Calculated properties

We ran revPBE on a neutral Ga monovacancy in hexagonal InGaO₃ (#194) (30 atoms per supercell) and found that its net spin magnetic moment per cell is 3 μ_B and its maximum site-projected spin moment is 0.531 μ_B. When SiGe₇ (#215) is calculated with GGA-PBEsol, the S-wave velocity of the polycrystalline material is 3.210 km s⁻¹ and the θD from elastic constants is 374.9 K. When a neutral Li interstitial in HfZr3O8 (Amm2) (24-atom cell) is calculated with GGA-PBEsol, the maximum atomic displacement in the host lattice is 0.262 Å. We ran GGA-PBE on BaCa2NSb (P4/mmm) (remark: doubtful: the cell and its end members may not have kept one structure) and found that its Ca₃NSb–Ba₃NSb mixing energy (Pm3̄m endmembers as reference) is 84.61 meV atom⁻¹.